{"formula": "near-interface interstitial O atom in the Al2O3-on-GaN(0001) stack", "case": "3.1 Å into the amorphous Al2O3 from interface 1, the Ga face, (0001), of GaN against Al2O3, bonded to 2 Al + 1 O at charge 0, bonded to 3 Al at charge -2", "xc": "HSE06", "remark": "one site in one model; a metastable level; this method missed its lab check", "trap energy ET − EV for the -1/-2 transition, with respect to the a-Al2O3 valence band [eV]": 1.54, "Ec − E(-1/-2), amorphous Al2O3 [eV]": 3.90}
{"formula": "clean Si(001)-2×1, with its top layer of Ge", "case": "reaction Pb (adatom) + Ge (top layer) → Pb (top layer) + Ge (adatom) (incorporation of an adatom), 2.36 nm² supercell", "xc": "RPBE//r2SCAN+rVV10", "remark": "not checked against measurements", "incorporation energy (negative if favourable) [eV]": 0.36}
{"formula": "the gas-phase dissociative ionization e⁻ + GaMe(OH2) → Ga(OH2) + CH3⁺ + 2 e⁻", "xc": "ωB97M-V//ωB97X-D3(BJ)", "remark": "not checked against measurements", "0 K thermochemical threshold energy [eV]": 12.43}
{"formula": "Ti(CH2)(CH3)Cp2 adsorbed on Si-terminated TiSi(210) (axes b < c < a)", "xc": "rev-vdW-DF2", "nearest-neighbour Ti_ads–Si_surf distance [Å]": 2.88, "nearest-neighbour C_ads–Si_surf distance [Å]": 1.89, "nearest-neighbour C_ads–Ti_surf distance [Å]": 2.42, "nearest-neighbour H_ads–Ti_surf distance [Å]": 2.04, "longest Ti-C bond length in the adsorbate [Å]": 2.45, "max. C-C bond length (adsorbate) [Å]": 1.43}
{"formula": "reactant complex of the gas-phase reaction Ru(acac)2(CO) + SiH3OH → RuH(OSiH3)(acac)2(CO)", "case": "singlet; second reactant: a molecular model of a lone silanol, in its smallest model; surface modeled: silica; acac: acetylacetonate", "xc": "ωB97X-D3(BJ)", "ΔS with respect to the free reactants at 298 K and 1 bar [J/(mol K)]": -176.6, "length of the extra ruthenium-silicon bond connecting the two reaction partners [Å]": 2.56, "Ru-Si Mayer bond order (extra bond between the reactants)": 0.51, "length of the extra ruthenium-hydrogen bond connecting the two reaction partners [Å]": 1.66, "Ru-H Mayer bond order (extra bond between the reactants)": 0.45, "total Hirshfeld charge of the reactant 1 fragment [e]": 0.04}
{"formula": "the reaction MoO2Cl2* → MoOCl2* + O* on Mo(110) precovered with 5.3 Cl per nm²", "case": "1.12 nm² cell", "xc": "RPBE//rev-vdW-DF2", "remark": "the layer rearranges into a higher form than its reference, and a lower one may exist; an adsorbed state may be short-lived; it may split as it lands", "barrier height from the adsorbed reactant to the transition state [eV]": 0.11}
{"formula": "vacuum-separated ZrO2 (110) slab containing 8 cation layers and constructed from the monoclinic structure (space group P21/c)", "case": "without adsorbed species", "xc": "r2SCAN on r2SCAN+rVV10 geometries", "remark": "not checked against measurements", "specific surface energy (mean of both faces) [J/m^2]": 1.49, "energy difference E − Em (m: bulk monoclinic P21/c phase) [meV per cation]": 448.6, "magnitude of the vacuum-level step across the film [eV]": 0.00}
{"formula": "amorphous multicomponent oxide with In, Ga and Zn cations in a mole ratio of 3:1:2", "case": "O atom (bonded to 3 In and 1 Zn at 1.95 to 2.26 Å), defect-free quenched configuration #2", "xc": "r2SCAN with semicore states", "remark": "such values missed their lab check; a learned potential made the glass", "¹⁷O quadrupolar coupling constant C_Q [MHz]": 2.72}
{"formula": "addition CrO2Cl2(g) + H2(g) → Cr(OH)2Cl2(g)", "xc": "ωB97X-D3(BJ)", "Hirshfeld charge of Cr in the first reactant [e]": 0.70, "H–H distance of the second reactant's reacting bond [Å]": 0.76, "order of the reacting hydrogen-hydrogen bond in the second reactant from Mayer analysis": 1.00}
{"formula": "amorphous multicomponent oxide with In, Ga and Zn cations in a mole ratio of 4:2:3", "case": "In atom (bonded to 5 O at 2.04 to 2.24 Å), defect-free quenched configuration #6", "xc": "r²SCAN", "remark": "such values missed their lab check, which had only other elements; a learned potential made the glass; the sign means little, as η is near 1", "C_Q(¹¹⁵In) [MHz]": 259, "EFG asymmetry parameter η": 0.90}
{"formula": "amorphous Al2O3 with 7.2 OH per nm²", "case": "pivalic acid adsorbed, 1.11 nm² cell, gas at 10 Pa", "xc": "transition-state theory on ωB97M-V//r2SCAN+rVV10", "remark": "not checked against measurements; includes a surface proton's move; one patch of a glass that a learned potential made; the slab has a lower form", "log10 of the equilibrium fractional coverage of the molecular (non-dissociated) precursor state at 250 °C, ignoring its reactions": -0.3}
{"formula": "Ru(0001) with a single adatom", "case": "reaction Ru(HCOO)3* → Ru(HCOO)3(g) at the added Ru atom (originally bonded to 3 Ru), 1.57 nm² surface cell", "xc": "RPBE//r2SCAN+rVV10", "remark": "not checked against measurements; a state may be metastable; its electronic state is in doubt", "desorption energy (E_des) of the etch product [eV]": 2.01}
{"formula": "Al(CH3CH(CH2)CH3)(MeCp) adsorbed on Al/Sc-terminated Al3Sc(111)", "xc": "optB88-vdW//rev-vdW-DF2", "remark": "the same calculation in rev-vdW-DF2 missed its lab check; some starts fell apart, so it may be short-lived", "formation energy (reference species: Al(s), CH4(g), H2(g)) [eV]": 7.32}
{"formula": "gas-phase dissociative ionization e⁻ + Ni(CO)2(py) → Ni(CO)(py)⁺ + CO + 2 e⁻", "case": "py: pyridine", "xc": "ωB97M-V//ωB97X-D3(BJ)", "remark": "not checked against measurements; far from the other functionals; the double hybrid and the other functionals disagree", "0 K thermochemical threshold energy [eV]": 6.85}
{"formula": "amorphous InGaZnO4 cooled from the melt at 3 K/ps", "case": "O atom (bonded to 2 In and 1 Ga; 3.67 Å from the defect) at interstitial H (charge +1; as a hydroxyl; nearest metals Zn at 2.6 Å, Ga at 2.6 Å, Zn at 2.7 Å, In at 2.8 Å and In at 3.2 Å)", "xc": "LAK on r2SCAN geometries", "remark": "such values missed their lab check; a learned potential made the glass; includes a lasting rearrangement of the glass", "¹⁷O quadrupolar coupling constant C_Q [MHz]": 3.83}
{"formula": "ordered Hf0.5Zr0.5O2", "sg": "#7", "case": "interstitial O paired with interstitial O, polar orthorhombic phase, Hf and Zr in alternate (001) planes, charge +1, spin 1/2, about C1 symmetry, nucleus: O with 1 O at 1.32 Å, 1 Zr at 2.18 Å and 1 Hf at 2.19 Å, part of the defect and with the most spin", "xc": "DD-PBE0 on HSE06 geometries", "remark": "this charge is never the stable one; the sign means little, as η is near 1", "quadrupolar coupling constant χ of oxygen-17 [MHz]": 12.8}
{"formula": "gaseous Zn(acac)2", "case": "acac: acetylacetonato", "xc": "PBE0-D3(BJ)", "d_Zn-O (central atom-ligand bond) [Å]": 1.937, "q(Zn) of the central atom, IAO [e]": 1.53, "q(Zn) of the central atom from Bader analysis [e]": 1.39}
{"formula": "SiH3OC(CH3)(CHC(CH3)(O)) adsorbed on Si-terminated NiSi2(111)", "xc": "detailed balance with unit sticking on rev-vdW-DF2", "remark": "this method missed its lab check on binding energies; a lower, chelated state may have been missed", "log10(kd/s⁻¹) for desorption at 200 °C": 0.8, "log10(kd/s⁻¹) for desorption at 300 °C": 3.9, "log10(kd/s⁻¹) for desorption at 400 °C": 6.1}
{"formula": "dysprosia", "sg": "#206", "case": "Dy-site Mo, Wyckoff 8a site, 6-fold coordinated by O, mean neighbour distance 2.28 Å", "xc": "r2SCAN with HSE06 band edges", "remark": "such peaks were too low in GaN", "peak emission energy Eem for hole capture at charge +1 (if radiative) [eV]": 1.89}
{"formula": "wurtzite GaN containing 12.5 at.% scandium relative to total cations", "case": "single-domain, fully relaxed Ga42Sc6N48 supercell, one special quasi-random structure", "xc": "r²SCAN", "remark": "the same calculation in r2SCAN+rVV10 missed its lab check", "piezoelectric strain constant d33 [pm/V]": 4.4, "piezoelectric strain constant d31 [pm/V]": -2.0, "piezoelectric strain constant d15 [pm/V]": -3.1, "effective piezoelectric coefficient d33,f of a clamped film along c [pm/V]": 3.08}
{"formula": "AlI4_ads → AlI3_ads + I_ads on aluminum-terminated theta-phase CuAl2(001)", "xc": "harmonic transition-state theory on rev-vdW-DF2", "remark": "this method missed its lab check on barriers", "log10 of the backward rate constant in site⁻¹ s⁻¹ at 300 °C and unit coverages": 11.3}
{"formula": "gaseous AlMe2(SiMe3)", "case": "name: dimethyl(trimethylsilyl)aluminium", "xc": "ωB97M-V//ωB97X-D3(BJ)", "Al 3p character of the excess-electron orbital in the relaxed anion [%]": 63, "Al 3s character of the excess-electron orbital in the relaxed anion [%]": 11, "H 1s character of the excess-electron orbital in the relaxed anion [%]": 6, "C 2p character of the excess-electron orbital in the relaxed anion [%]": 4, "excess-electron MO fraction outside the free atoms' occupied AO shells (optimized anion) [%]": 9, "r.m.s. radius of the attached electron's orbital in the geometry-optimised anion [Å]": 2.4}
{"formula": "germanium dangling bond with two Ge neighbors and one O neighbor, near the interface between Ge(001) and SiO2", "case": "0.6 Å into the Ge from interface 1, total charge 0, reaction: Ge• + H2O → Ge-OH + H", "xc": "r2SCAN + harmonic transition-state theory", "remark": "one path at one site in one model; the bonds that change differ from those named; the released atom ends up bonded, not free; only H's modes are counted; no tunnelling; not checked against measurements", "factor by which the reverse reaction is faster with hydrogen than with deuterium at 125 °C": 2.3, "factor by which the reverse reaction is faster with hydrogen than with deuterium at 400 °C": 1.7}
{"formula": "gas-phase dissociation InH2(NHMe)⁻ → InH(NHMe)⁻ + H", "xc": "ωB97M-V//ωB97X-D3(BJ)", "remark": "not checked against measurements", "dissociation energy at 0 K [eV]": 1.84}
{"formula": "Ge–O bond cleavage in Ge(OH)2F-OGe(OH)3 (a cluster model of GeO2) by H3PO4 in aqueous solution", "case": "3 additional explicit water molecules, 1 M etchant, associative mechanism", "xc": "ωB97M-V/SMD//B3LYP-D4", "remark": "this method missed its lab check", "ΔG of the product complex vs. separated reactants (25 °C) [kJ/mol]": 25.7}
{"formula": "gaseous ReI2⁻", "case": "anion of: rhenium diiodide", "xc": "ωB97M-V//ωB97X-D3(BJ)", "ground state multiplicity M": 5}
{"formula": "a-GaZnO (Ga:Zn = 2:1)", "case": "O atom (bonded to 2 Ga and 1 Zn; 3.12 Å from the defect) at an O vacancy holding one H (charge +1; as H on metal; the missing O was bonded to 3 Ga; nearest metals Ga at 1.8 Å, Ga at 2.0 Å, Ga at 2.3 Å, Ga at 3.3 Å and Zn at 3.4 Å)", "xc": "r²SCAN", "remark": "such values missed their lab check; a learned potential made the glass", "¹⁷O quadrupolar coupling constant C_Q [MHz]": 5.87, "EFG asymmetry parameter η": 0.58}
{"formula": "gaseous MoCl4(PMe3)", "case": "name: tetrachloro(trimethylphosphine)molybdenum", "xc": "ωB97M-V//ωB97X-D3(BJ)", "proportion of Mo 4d character in the vertically ionised molecular orbital [%]": 64, "proportion of Cl 3p character in the vertically ionised molecular orbital [%]": 33, "rms radius of the hole orbital for vertical ionization [Å]": 1.7}
{"formula": "gaseous WCl4(OH)", "case": "name: tetrachloro(hydroxo)tungsten", "xc": "ωB97M-V//ωB97X-D3(BJ)", "proportion of W 5d character in the vertically ionised molecular orbital [%]": 61, "proportion of Cl 3p character in the vertically ionised molecular orbital [%]": 36, "rms radius of the hole orbital for vertical ionization [Å]": 1.8}
{"formula": "silicon dangling bond back-bonded to three carbon atoms near the interface of SiO2 with the (11-20) face of 4H-SiC", "case": "0.8 Å into the 4H-SiC from interface 2, total charge +1, reaction: Si-H + H on an anion → bare Si + H2", "xc": "HISS", "remark": "one path at one site in one model; the H2 is bound to the site; the same calculation in HSE06 missed its lab check", "energy of the initial state relative to the neutral dangling bond alone, H2 in the gas and a hole at the valence edge of 4H-SiC [eV]": -2.72, "energy of the transition state relative to the neutral dangling bond alone, H2 in the gas and a hole at the valence edge of 4H-SiC [eV]": -1.58, "energy of the final state relative to the neutral dangling bond alone, H2 in the gas and a hole at the valence edge of 4H-SiC [eV]": -1.77}
{"formula": "aluminum nitride", "case": "Al-site Sr, -1 charge state, 1 × 10²⁰ defects per cm³, excluding scattering by free carriers, isotropic average", "xc": "HSE06 (partly with r2SCAN force constants) + T-matrix and Boltzmann transport", "remark": "the same calculation in r2SCAN missed its lab check on dopants that give free carriers; the defect's scattering is probably a little low", "LTC at 300 K with the defect modelled solely by changes in interatomic force constants [W m⁻¹ K⁻¹]": 142}
{"formula": "am-SiO2 with a surface OH concentration of 4.1 per nm²", "case": "C atom (in C6H16NSi; bonded to 3 H and Si; one of 2 alike) of the adsorbed product of the step O-H* + SiMe3(NEt2) → O-SiMe2(NEt2)* + CH4, coverage = 0.69/nm2", "xc": "r2SCAN ΔSCF on r2SCAN+rVV10 geometries", "remark": "not checked against measurements; one small patch, and a learned potential made the glass; the surface is metastable, as it has a lower form; the product may have lower forms", "core-level C 1s binding-energy shift (relative to C bonded to 3 H and Si in gaseous SiMe3(NEt2)) [eV]": 0.24, "initial-state part of the C 1s shift (relative to C bonded to 3 H and Si in gaseous SiMe3(NEt2)) [eV]": 0.78, "final-state (screening) part of the C 1s shift (relative to C bonded to 3 H and Si in gaseous SiMe3(NEt2)) [eV]": -0.54}